Simulation summary

[LDA] RuBiAs(010) surface [P21/c, no. 14], 9.7 Å slab: workfunction = 4.6 eV